Relaxed structures from a DFT study of MoO2Cl2 adsorbed on Si(100)-(2×1), with one Br on each dimer atom

They can include metastable forms and reference structures, such as a clean host or a free molecule. Learned potentials proposed many of the starting structures, and made any amorphous part.

A slab (Br8Cl2H16MoO2Si56), relaxed in r2SCAN+rVV10 with the first 32 atoms held:
85
Lattice="10.8715 0 0 0 10.8715 0 0 0 32" pbc="T T F"
H 0.806 0.806 5.004
H 6.24 0.804 5
H 1.912 1.912 5.004
H 7.349 1.914 5
H 3.524 3.524 5.004
H 8.958 3.522 5
H 4.63 4.63 5.004
H 10.067 4.632 5
H 0.804 6.24 5
H 6.242 6.242 5.004
H 1.914 7.349 5
H 7.348 7.348 5.004
H 3.522 8.958 5
H 8.959 8.959 5.004
H 4.632 10.067 5
H 10.066 10.066 5.004
Si 0 0 5.927
Si 5.436 0 5.927
Si 2.718 2.718 5.927
Si 8.154 2.718 5.927
Si 0 5.436 5.927
Si 5.436 5.436 5.927
Si 2.718 8.154 5.927
Si 8.154 8.154 5.927
Si 4.077 1.359 7.286
Si 9.513 1.359 7.286
Si 1.359 4.077 7.286
Si 6.795 4.077 7.286
Si 4.077 6.795 7.286
Si 9.513 6.795 7.286
Si 1.359 9.513 7.286
Si 6.795 9.513 7.286
Si 8.133 0.021 8.643
Si 5.458 2.696 8.643
Si 10.85 2.74 8.642
Si 8.176 5.414 8.643
Si 2.696 5.458 8.642
Si 0.022 8.132 8.644
Si 5.415 8.176 8.642
Si 2.74 10.849 8.643
Si 1.357 1.358 9.92
Si 4.077 4.077 9.92
Si 6.796 6.797 9.92
Si 9.513 9.512 9.924
Si 6.796 1.358 10.078
Si 9.514 4.076 10.077
Si 1.36 6.795 10.078
Si 4.078 9.511 10.077
Si 0 0 11.246
Si 2.715 2.718 11.239
Si 5.436 5.438 11.239
Si 8.154 8.154 11.246
Si 8.157 2.715 11.474
Si 0.001 5.435 11.476
Si 2.719 8.153 11.476
Si 5.439 10.868 11.474
Si 9.578 1.291 12.73
Si 4.009 1.421 12.715
Si 1.425 4.009 12.725
Si 6.733 4.145 12.715
Si 4.145 6.729 12.725
Si 9.448 6.859 12.725
Si 6.863 9.447 12.731
Si 1.295 9.578 12.725
Si 2.216 0.504 13.934
Si 0.507 2.212 13.937
Si 4.935 3.219 13.913
Si 3.228 4.926 13.931
Si 7.65 5.938 13.934
Si 5.942 7.647 13.937
Si 10.371 8.655 13.934
Si 8.662 10.364 13.945
Br 5.503 2.65 15.988
Br 10.865 2.729 16.036
Br 2.722 5.432 16.034
Br 8.159 5.416 16.032
Br 0.025 8.128 16.027
Br 5.425 8.159 16.036
Br 2.737 10.865 16.032
Br 8.16 10.865 16.048
Cl 2.759 2.73 18.807
Cl 5.412 5.372 18.816
O 5.931 2.195 19.149
Mo 4.783 3.347 19.568
O 4.738 3.388 21.241

A slab (Br8Cl2H16MoO2Si56), relaxed in r2SCAN+rVV10 with the first 32 atoms held:
85
Lattice="10.8715 0 0 0 10.8715 0 0 0 32" pbc="T T F"
H 0.806 0.806 5.004
H 6.24 0.804 5
H 1.912 1.912 5.004
H 7.349 1.914 5
H 3.524 3.524 5.004
H 8.958 3.522 5
H 4.63 4.63 5.004
H 10.067 4.632 5
H 0.804 6.24 5
H 6.242 6.242 5.004
H 1.914 7.349 5
H 7.348 7.348 5.004
H 3.522 8.958 5
H 8.959 8.959 5.004
H 4.632 10.067 5
H 10.066 10.066 5.004
Si 0 0 5.927
Si 5.436 0 5.927
Si 2.718 2.718 5.927
Si 8.154 2.718 5.927
Si 0 5.436 5.927
Si 5.436 5.436 5.927
Si 2.718 8.154 5.927
Si 8.154 8.154 5.927
Si 4.077 1.359 7.286
Si 9.513 1.359 7.286
Si 1.359 4.077 7.286
Si 6.795 4.077 7.286
Si 4.077 6.795 7.286
Si 9.513 6.795 7.286
Si 1.359 9.513 7.286
Si 6.795 9.513 7.286
Si 8.132 0.022 8.641
Si 5.458 2.696 8.644
Si 10.85 2.74 8.642
Si 8.176 5.414 8.643
Si 2.696 5.458 8.641
Si 0.022 8.132 8.644
Si 5.415 8.175 8.642
Si 2.74 10.85 8.643
Si 1.357 1.359 9.921
Si 4.076 4.079 9.921
Si 6.794 6.794 9.923
Si 9.509 9.512 9.92
Si 6.798 1.359 10.077
Si 9.514 4.077 10.079
Si 1.361 6.793 10.077
Si 4.078 9.512 10.077
Si 10.866 0.001 11.239
Si 2.716 2.721 11.241
Si 5.434 5.437 11.245
Si 8.153 8.153 11.244
Si 8.156 2.717 11.476
Si 0.002 5.435 11.477
Si 2.721 8.15 11.473
Si 5.441 10.868 11.472
Si 9.58 1.293 12.73
Si 4.019 1.429 12.712
Si 1.427 4.012 12.731
Si 6.731 4.143 12.722
Si 4.146 6.731 12.732
Si 9.45 6.862 12.724
Si 6.864 9.446 12.729
Si 1.29 9.574 12.711
Si 2.219 0.501 13.902
Si 0.512 2.208 13.937
Si 4.934 3.222 13.931
Si 3.227 4.931 13.939
Si 7.654 5.937 13.933
Si 5.947 7.648 13.943
Si 10.368 8.66 13.935
Si 8.66 10.368 13.941
Br 8.124 0.006 16.031
Br 5.444 2.675 16.019
Br 2.72 5.437 16.043
Br 8.178 5.393 16.022
Br 0.008 8.131 16.032
Br 5.446 8.15 16.049
Br 2.733 10.773 15.982
Br 0.03 2.689 16.053
O 5.701 0.309 18.361
Cl 3.077 2.041 19.09
Cl 3.294 9.162 19.118
Mo 4.386 0.242 19.403
O 5.008 0.289 20.957

A slab (Br8Cl2H16MoO2Si56), relaxed in r2SCAN+rVV10 with the first 32 atoms held:
85
Lattice="10.8715 0 0 0 10.8715 0 0 0 32" pbc="T T F"
H 0.806 0.806 5.004
H 6.24 0.804 5
H 1.912 1.912 5.004
H 7.349 1.914 5
H 3.524 3.524 5.004
H 8.958 3.522 5
H 4.63 4.63 5.004
H 10.067 4.632 5
H 0.804 6.24 5
H 6.242 6.242 5.004
H 1.914 7.349 5
H 7.348 7.348 5.004
H 3.522 8.958 5
H 8.959 8.959 5.004
H 4.632 10.067 5
H 10.066 10.066 5.004
Si 0 0 5.927
Si 5.436 0 5.927
Si 2.718 2.718 5.927
Si 8.154 2.718 5.927
Si 0 5.436 5.927
Si 5.436 5.436 5.927
Si 2.718 8.154 5.927
Si 8.154 8.154 5.927
Si 4.077 1.359 7.286
Si 9.513 1.359 7.286
Si 1.359 4.077 7.286
Si 6.795 4.077 7.286
Si 4.077 6.795 7.286
Si 9.513 6.795 7.286
Si 1.359 9.513 7.286
Si 6.795 9.513 7.286
Si 8.132 0.022 8.643
Si 5.457 2.697 8.643
Si 10.85 2.74 8.644
Si 8.176 5.414 8.64
Si 2.697 5.457 8.644
Si 0.023 8.131 8.643
Si 5.414 8.176 8.644
Si 2.74 10.85 8.641
Si 1.363 1.36 9.92
Si 4.077 4.077 9.925
Si 6.795 6.791 9.92
Si 9.514 9.512 9.921
Si 6.794 1.36 10.077
Si 9.511 4.079 10.077
Si 1.359 6.794 10.079
Si 4.075 9.514 10.077
Si 0.006 -0.001 11.239
Si 2.719 2.717 11.248
Si 5.437 5.435 11.247
Si 8.155 8.149 11.238
Si 5.432 0.003 11.473
Si 8.151 2.722 11.473
Si -0.001 5.436 11.477
Si 2.718 8.155 11.476
Si 9.584 1.298 12.711
Si 4.012 1.426 12.733
Si 1.421 4.01 12.727
Si 6.727 4.142 12.732
Si 4.144 6.732 12.725
Si 9.446 6.861 12.727
Si 6.855 9.44 12.71
Si 1.293 9.579 12.727
Si 2.214 0.502 13.939
Si 0.505 2.209 13.939
Si 4.925 3.229 13.945
Si 3.216 4.938 13.932
Si 7.652 5.938 13.939
Si 5.944 7.648 13.937
Si 10.362 8.663 13.936
Si 8.655 10.37 13.899
Br 8.071 0.09 15.964
Br 10.86 2.71 16.041
Br 8.173 5.429 16.032
Br 2.681 5.475 16.02
Br 5.441 8.173 16.035
Br 10.85 8.18 16.046
Br 2.732 10.852 16.037
Br 5.412 2.738 16.056
O 8.252 8.065 18.361
Cl 6.309 10.565 19.055
Cl 10.081 10.633 19.091
Mo 8.217 9.402 19.372
O 8.213 8.806 20.937

A slab (Br8Cl2H16MoO2Si56), relaxed in r2SCAN+rVV10 with the first 32 atoms held:
85
Lattice="10.8715 0 0 0 10.8715 0 0 0 32" pbc="T T F"
H 0.806 0.806 5.004
H 6.24 0.804 5
H 1.912 1.912 5.004
H 7.349 1.914 5
H 3.524 3.524 5.004
H 8.958 3.522 5
H 4.63 4.63 5.004
H 10.067 4.632 5
H 0.804 6.24 5
H 6.242 6.242 5.004
H 1.914 7.349 5
H 7.348 7.348 5.004
H 3.522 8.958 5
H 8.959 8.959 5.004
H 4.632 10.067 5
H 10.066 10.066 5.004
Si 0 0 5.927
Si 5.436 0 5.927
Si 2.718 2.718 5.927
Si 8.154 2.718 5.927
Si 0 5.436 5.927
Si 5.436 5.436 5.927
Si 2.718 8.154 5.927
Si 8.154 8.154 5.927
Si 4.077 1.359 7.286
Si 9.513 1.359 7.286
Si 1.359 4.077 7.286
Si 6.795 4.077 7.286
Si 4.077 6.795 7.286
Si 9.513 6.795 7.286
Si 1.359 9.513 7.286
Si 6.795 9.513 7.286
Si 8.133 0.021 8.644
Si 5.459 2.695 8.643
Si 10.85 2.74 8.644
Si 8.176 5.414 8.641
Si 2.696 5.458 8.643
Si 0.021 8.133 8.643
Si 5.414 8.176 8.643
Si 2.74 10.85 8.641
Si 1.358 1.355 9.92
Si 4.078 4.077 9.92
Si 6.799 6.796 9.92
Si 9.512 9.513 9.925
Si 6.795 1.359 10.079
Si 9.511 4.078 10.077
Si 1.359 6.796 10.077
Si 4.076 9.515 10.077
Si 0 -0.001 11.247
Si 2.72 2.714 11.238
Si 5.442 5.436 11.238
Si 8.154 8.153 11.248
Si 5.436 0 11.477
Si 8.154 2.719 11.476
Si 10.868 5.439 11.473
Si 2.716 8.158 11.473
Si 9.58 1.296 12.726
Si 4.01 1.425 12.726
Si 1.419 4.005 12.71
Si 6.729 4.144 12.727
Si 4.149 6.734 12.711
Si 9.448 6.862 12.732
Si 6.858 9.446 12.728
Si 1.292 9.578 12.731
Si 2.216 0.503 13.939
Si 0.509 2.213 13.937
Si 4.927 3.227 13.935
Si 3.22 4.933 13.898
Si 7.651 5.938 13.94
Si 5.941 7.645 13.939
Si 10.362 8.664 13.944
Si 8.653 10.373 13.934
Br 8.122 0.037 16.023
Br 0.007 2.74 16.035
Br 5.416 2.74 16.044
Br 8.166 5.417 16.037
Br 2.639 5.524 15.964
Br 5.426 8.145 16.042
Br 2.738 10.866 16.033
Br 10.851 8.17 16.055
O 2.8 2.65 18.363
Cl 0.889 5.175 19.059
Cl 4.662 5.192 19.095
Mo 2.782 3.987 19.374
O 2.769 3.39 20.938

A slab (Br8Cl2H16MoO2Si56), relaxed in r2SCAN+rVV10 with the first 32 atoms held:
85
Lattice="10.8715 0 0 0 10.8715 0 0 0 32" pbc="T T F"
H 0.806 0.806 5.004
H 6.24 0.804 5
H 1.912 1.912 5.004
H 7.349 1.914 5
H 3.524 3.524 5.004
H 8.958 3.522 5
H 4.63 4.63 5.004
H 10.067 4.632 5
H 0.804 6.24 5
H 6.242 6.242 5.004
H 1.914 7.349 5
H 7.348 7.348 5.004
H 3.522 8.958 5
H 8.959 8.959 5.004
H 4.632 10.067 5
H 10.066 10.066 5.004
Si 0 0 5.927
Si 5.436 0 5.927
Si 2.718 2.718 5.927
Si 8.154 2.718 5.927
Si 0 5.436 5.927
Si 5.436 5.436 5.927
Si 2.718 8.154 5.927
Si 8.154 8.154 5.927
Si 4.077 1.359 7.286
Si 9.513 1.359 7.286
Si 1.359 4.077 7.286
Si 6.795 4.077 7.286
Si 4.077 6.795 7.286
Si 9.513 6.795 7.286
Si 1.359 9.513 7.286
Si 6.795 9.513 7.286
Si 8.131 0.018 8.636
Si 5.454 2.697 8.645
Si 10.85 2.74 8.641
Si 8.171 5.419 8.642
Si 2.7 5.459 8.64
Si 0.028 8.133 8.644
Si 5.412 8.175 8.648
Si 2.741 10.847 8.644
Si 1.355 1.353 9.921
Si 4.073 4.081 9.928
Si 6.788 6.791 9.932
Si 9.511 9.512 9.916
Si 6.783 1.339 10.068
Si 9.515 4.086 10.068
Si 1.388 6.812 10.077
Si 4.068 9.505 10.087
Si 2.712 2.714 11.24
Si 8.154 8.158 11.242
Si 0.001 10.862 11.243
Si 5.422 5.442 11.264
Si 8.144 2.709 11.432
Si 0.021 5.457 11.445
Si 2.734 8.156 11.522
Si 5.426 10.853 11.486
Si 9.562 1.306 12.685
Si 4.006 1.423 12.728
Si 1.43 4.04 12.704
Si 6.729 4.109 12.691
Si 9.481 6.872 12.699
Si 6.854 9.426 12.741
Si 4.178 6.739 12.805
Si 1.288 9.588 12.766
Si 2.152 0.585 13.924
Si 0.458 2.271 13.89
Si 4.933 3.212 13.929
Si 7.732 5.858 13.866
Si 10.319 8.695 13.945
Si 8.63 10.41 13.913
Si 3.226 4.914 13.951
Si 6.067 7.577 13.991
Cl 3.045 8.595 15.12
O 2.381 0.357 15.547
Br 8.348 5.159 15.882
Br 8.1 0.159 15.977
Br 5.353 2.637 16.033
Br 0.036 2.673 16.034
Br 2.686 5.31 16.066
Br 10.654 8.246 16.111
Br 6.054 7.92 16.192
Mo 2.812 10.072 16.954
O 4.333 10.593 17.346
Cl 2.733 8.142 18.204
Br 1.309 0.296 18.494

A slab (Br8Cl2H16MoO2Si56), relaxed in r2SCAN+rVV10 with the first 32 atoms held:
85
Lattice="10.8715 0 0 0 10.8715 0 0 0 32" pbc="T T F"
H 0.806 0.806 5.004
H 6.24 0.804 5
H 1.912 1.912 5.004
H 7.349 1.914 5
H 3.524 3.524 5.004
H 8.958 3.522 5
H 4.63 4.63 5.004
H 10.067 4.632 5
H 0.804 6.24 5
H 6.242 6.242 5.004
H 1.914 7.349 5
H 7.348 7.348 5.004
H 3.522 8.958 5
H 8.959 8.959 5.004
H 4.632 10.067 5
H 10.066 10.066 5.004
Si 0 0 5.927
Si 5.436 0 5.927
Si 2.718 2.718 5.927
Si 8.154 2.718 5.927
Si 0 5.436 5.927
Si 5.436 5.436 5.927
Si 2.718 8.154 5.927
Si 8.154 8.154 5.927
Si 4.077 1.359 7.286
Si 9.513 1.359 7.286
Si 1.359 4.077 7.286
Si 6.795 4.077 7.286
Si 4.077 6.795 7.286
Si 9.513 6.795 7.286
Si 1.359 9.513 7.286
Si 6.795 9.513 7.286
Si 8.137 0.017 8.642
Si 5.457 2.697 8.641
Si 10.854 2.739 8.646
Si 8.175 5.418 8.636
Si 2.696 5.461 8.644
Si 0.025 8.133 8.648
Si 5.408 8.175 8.644
Si 2.737 10.848 8.64
Si 1.363 1.353 9.927
Si 4.081 4.084 9.921
Si 6.795 6.795 9.917
Si 9.52 9.516 9.932
Si 6.792 1.35 10.067
Si 9.524 4.098 10.067
Si 1.369 6.803 10.087
Si 4.048 9.496 10.078
Si 2.725 2.721 11.239
Si 5.434 5.446 11.246
Si 8.154 8.15 11.24
Si 0.015 10.865 11.264
Si 8.163 2.727 11.431
Si 5.415 10.852 11.446
Si 0.009 5.455 11.483
Si 2.703 8.151 11.524
Si 9.578 1.327 12.689
Si 4.008 1.398 12.704
Si 1.427 4.012 12.722
Si 6.745 4.13 12.686
Si 9.454 6.882 12.74
Si 6.827 9.434 12.698
Si 4.148 6.722 12.771
Si 1.259 9.568 12.807
Si 2.21 0.523 13.949
Si 0.503 2.224 13.927
Si 4.977 3.169 13.894
Si 3.278 4.851 13.92
Si 7.68 5.896 13.911
Si 5.992 7.612 13.948
Si 8.575 10.451 13.864
Si 10.24 8.731 13.991
Cl 2.402 7.717 15.163
O 3.033 5.068 15.54
Br 7.953 0.285 15.875
Br 0.082 2.794 16.032
Br 5.397 2.78 16.04
Br 8.219 5.275 15.973
Br 2.755 0.132 16.064
Br 5.671 8.061 16.115
Br 10.248 8.392 16.193
Mo 2.608 6.205 16.964
O 1.077 5.704 17.343
Cl 4.024 5.129 18.369
Br 2.709 8.216 18.371
